Calculated properties

Task: estimate the PBEsol result for Ga₆PAs₅ (P3m1) (-1.2% equibiaxial strain in (101̄0)).
Answer: electron band mass 0.14 m0

Q: What does PBE give for Ti (Im3̄m) (external pressure of 5 GPa)?
A: The length of lattice vector a is 3.208 Å, the D_calc is 4.815 g cm⁻³, the average nearest-neighbor distance is 2.778 Å, the shortest Ti–neighbor distance in the first coordination shell is 2.778 Å, the longest Ti–X distance (X = first-shell neighbor) is 2.778 Å and the volume change is -4.252 %.
Experiment gives Ti (beta, bcc (W type), Im-3m) at ambient pressure a = 3.307 Å (above 900 C). Experiment gives Ti (β, bcc, Im-3m) at ambient pressure a density of 4.32 g/cm³ (high-temperature phase, actual measurement temperature unclear).

Task: estimate the PET-OMAD-S (machine-learned potential) result for PbZnSSe (Pmm2) (remark: without LO-TO splitting).
Answer: highest optical phonon frequency at Γ 320 cm-1

Q: What does HSE06 give for Ba₂HfZrO₆ (Fm3̄m) (in the Ba₂ZrTiO₆ lattice)?
A: The calculated smallest direct gap is 5.077 eV.

Q: What does PBEsol give for ZrRuSi4 (Amm2)?
A: The calculated band-gap energy is 0.0 eV.

Task: estimate the PBEsol result for SiSe₂ (P3₁21) (+1% biaxial (0001) strain at constant perpendicular cell length).
Answer: wavenumber of the lowest-lying optical phonon at the Brillouin zone centre (negative if imaginary) 28.45 cm-1

Task: estimate the optB88-vdW result for HfSn₃O₈ (Cmmm).
Answer: calculated smallest direct gap 1.955 eV

Q: What does r2SCAN give for Ge₃As₄ (I4̄3d) (-1.6% equibiaxial strain in (001))?
A: The wavenumber of the lowest-lying optical phonon at the Brillouin zone centre (negative if imaginary) is 52.17 cm-1.

Task: estimate the PBE+D3(BJ) result for SnO₂ (P6₂22).
Answer: total-energy difference E − E_R32 7.22 meV/atom

Q: What does SevenNet-0+D3(BJ) (machine-learned potential) give for Sn₂S₃Se (P3m1) (+1% equibiaxial strain in (0001))?
A: The elastic strain energy is 1.647 meV/atom and the average in-plane normal stress (+ tensile, − compressive) is 1.147 GPa.

Task: estimate the PBE result for AlVC2 (P3m1) (-1% biaxial strain in the (0001) plane).
Answer: out-of-plane strain ε_⊥ for the (0001) orientation 0.920 %

Q: What does r2SCAN give for β-CsCoO₂?
A: The net magnetic moment μ is 0.0 μB per atom.